A Ga atom (bonded to 4 O at 1.81 to 1.87 Å) in a-GaZnO (Ga:Zn = 1:1) (non-defective cell, melt-quench realization 6) was studied in r2SCAN with semicore states (remark: such values missed their lab check; a learned potential made the glass), where its ⁷¹Ga C_Q equals 14.8 MHz.
Within HSE06 on r2SCAN geometries, the Sb recoil in GaSb (space group F-43m, No. 216) (primary knock-on atom with 4 bonds to Ga, given 15.7 eV of kinetic energy roughly 3° from [110], 33° from head-on with a bonded neighbor, aimed 0.2 Å wide of the Sb atom 4.3 Å ahead, one 144-atom simulation at 0 K) (remark: not checked against measurements) is found to have an excess energy of the relaxed damaged cell over the undamaged cell of 4.35 eV.
an α-In2Se3-type monolayer of In2SeTe2 (Te-In-Se-In-Te from the bottom) (relaxed from a polar starting structure with the fourfold-coordinated metal at the bottom and the sixfold-coordinated one on top) was studied in DFT-r2SCAN (remark: not checked against measurements), where its E_VBM − E_vac (top side) equals -5.925 eV and its E_CBM − E_vac (top side) equals -4.659 eV.
A Ga atom (bonded to 5 O; 3.97 Å from the defect) at interstitial H (charge +1; as a hydroxyl; nearest metals In at 2.3 Å, In at 2.5 Å, In at 2.8 Å, In at 2.8 Å and In at 2.8 Å) in a-InGaO (In:Ga = 2:1) was studied in HSE06 on r2SCAN geometries (remark: such values missed their lab check; a learned potential made the glass), where its ⁷¹Ga C_Q equals -16.4 MHz.